Compound	Case	Theory	B–H–As bond angle [deg]
cubic AsB	interstitial hydrogen atom, charge 0, C3v symmetry, atom: the defect's H, with 1 B and 1 As as neighbours	r2SCAN	180